ordered CdSn₀.₅Si₀.₅As₂ (space group I4̄) was studied in PET-OMat-S (machine-learned potential), where its B0 equals 51 GPa.
SbTeSe (space group P1̄) was studied in SOGGA (remark: doubtful: the k-mesh, or the interpolation on it, may be too coarse), where its B0 equals 33 GPa.
CaFeNiSi2 (space group I-4m2) was studied in PET-OMat-S (machine-learned potential), where its B0 equals 109 GPa.
ordered NiGa₀.₈Al₀.₂ (space group P4/mmm) was studied in MACE-MPA-0 (machine-learned potential), where its B0 equals 158 GPa.
Bi4S2TeSeCl4 (space group Cm) was studied in PET-OMAD-S+D3(BJ) (machine-learned potential), where its B0 equals 30 GPa.
BeCN₂ (space group I4̄m2) was studied in PET-MAD-S 1.6 (machine-learned potential), where its B0 equals 136 GPa.
Sr2PtAuAl12 (space group I4/mmm) was studied in PET-MAD-S 1.6 (machine-learned potential), where its B0 equals 78 GPa.
Within EAM (force field), Cu4PtAg4 (space group I4/mmm) is found to have a B0 of 125 GPa.
Ti₃MoGa₂ (space group Cmmm) was studied in PET-OMAD-S (machine-learned potential), where its B0 equals 139 GPa.
Within PET-OMAD-S (machine-learned potential), ordered Ba₀.₅Sr₁.₅GeAs₂ (space group P2₁) is found to have a B0 of 38 GPa.
Within PET-OMat-S (machine-learned potential), Fe₆Co₆NiPd (space group Amm2) is found to have a B0 of 174 GPa.
Pt3Au2Cu4 (space group C2/m) was studied in DFT-PBEsol, where its B0 equals 207 GPa.
Ir₂Pt₂Ni (space group C2/m) was studied in SevenNet-l3i5 (machine-learned potential), where its B0 equals 238 GPa.
Ga13CN (space group R3m) was studied in DFT (r2SCAN), where its B0 equals 77 GPa.
Within DFT (r2SCAN), Zr2Ru3NiGe3 (space group Amm2) is found to have a B0 of 191 GPa.
Within DFT-PBEsol, MgVO3 (space group Cmcm) is found to have a B0 of 116 GPa.
ordered Sc₃As₂Te₀.₅S₀.₅ (space group C2/m) was studied in DFT-PBEsol, where its B0 equals 90 GPa.
Within SevenNet-l3i5 (machine-learned potential), In8Si3GeO4 (space group C2) is found to have a B0 of 38 GPa.
Within DFT (r2SCAN), AgCuIn₄ (space group P4/mmm) is found to have a B0 of 62 GPa.
wurtzite AlSb (space group P6₃mc) was studied in PET-OMAD-S+D3(BJ) (machine-learned potential), where its B0 equals 55 GPa. Experiment gives AlSb (zincblende, F-43m) a bulk modulus of 59 GPa.
Within DFT-PBEsol, ordered V₆Mo₀.₅W₀.₅Mn (space group I4/mmm) is found to have a B0 of 224 GPa.
Within hybrid DFT (HSE06), CsHBr₂ (space group I4/mcm) is found to have a B0 of 9 GPa.
LaCuIn (space group P6̄2m) was studied in MACE-MPA-0 (machine-learned potential), where its B0 equals 55 GPa.
Within DFT (r2SCAN), AlPTe₂Se₂ (space group P1) is found to have a B0 of 18 GPa.